DFT results

When Li at the C position (LiC) in 4H-SiC (4H polytype, quasi-cubic (k) C site, charge +1, Li relaxed off the site, like an interstitial beside a vacancy, no free-carrier scattering, 1e20 defects/cm³, averaged over directions) is calculated with r2SCAN + T-matrix and Boltzmann transport (remark: this method missed its lab check on dopants that give free carriers), the phonon thermal conductivity at 300 K with the defect's mass mismatch but unchanged force constants is 424 W m⁻¹ K⁻¹.